## Si-C bond scission of SiF3-C2H5 by water in aqueous solution (cluster model of an as-made or plasma-exposed low-k film), associative route in pure H₂O, 3 explicit waters in addition to the reactants
PBE0-D3(BJ)/SMD//B3LYP-D4 results
remark: this method missed its lab check; the change with temperature is unreliable
base-10 logarithm of the per-bond Eyring rate (s⁻¹) in neat water at 80 °C: -9.8
base-10 logarithm of the per-bond Eyring rate (s⁻¹) in neat water at 160 °C: -7.1